DFT results

| Formula | Symmetry | Method | Result |
|---|---|---|---|
| IrPt2Ga8 | C2/m | r2SCAN | shear modulus G 48.1 GPa; Young's modulus of elasticity 126 GPa; Poisson's ratio 0.31; crystallographic density Dx 10.5 g/cc; inverse volume compressibility 108 GPa; universal elastic anisotropy (AU) 1.6 |
| BaGeS3 | P2_1/c | r2SCAN with spin–orbit coupling | energy separation of the spin-split valence bands 0.00 meV; spin-splitting parameter α of the valence band 0.00 eV Å; energy separation of the spin-split conduction bands 0.00 meV; conduction-band spin-splitting coefficient α 0.00 eV Å |
| ScZrGa3 | Cmcm | r2SCAN | mean Sc Bader volume 12.2 Å^3; mean Zr Bader volume 17.0 Å^3; mean Ga Bader volume 20.6 Å^3 |
| SrMn3(PO4)3 | Imma | r2SCAN+U | maximum local spin magnetic moment μ_spin within a sphere 4.23 Bohr magnetons; stabilization energy of the best altermagnetic state over the best competing magnetic state -6.9 meV per magnetic atom |
| LaRu2B6 | Immm | r2SCAN | partial DOS of La 5d states at EF per eV and La atom 0.17; partial DOS of La 4f states at EF per eV and La atom 0.12; partial DOS of Ru 4d states at EF per eV and Ru atom 0.77; partial DOS of B 2p states at EF per eV and B atom 0.16 |
| MgIrAl2 | Cmcm | r2SCAN | perceptual lightness L* 82; colour parameter a* 0.00; color parameter b* 12; CIE 1976 a,b chroma 12 |
| FrLiLa2O4 | Cmcm | r2SCAN | minimum lithium–oxygen bond distance d_min 1.99 Å; minimum lanthanum–oxygen bond distance d_min 2.36 Å; minimum francium–oxygen bond distance d_min 3.28 Å |
| Ba2YSb2 | Ibam | r2SCAN+rVV10 | occupied Sb 5p band center relative to the Fermi level -2.53 eV |